Calculated properties

When P in bcc Mo at the Σ = 3 symmetric tilt boundary, GB plane (111), rotation axis [1-10] (one solute per 0.69 nm² of boundary area) is calculated with RPBE (remark: only its sign in r2SCAN was checked against measurements), the free-surface minus interface segregation energy per solute atom (Rice-Wang, negative = embrittling), with the most stable site on either fracture surface is -0.72 eV.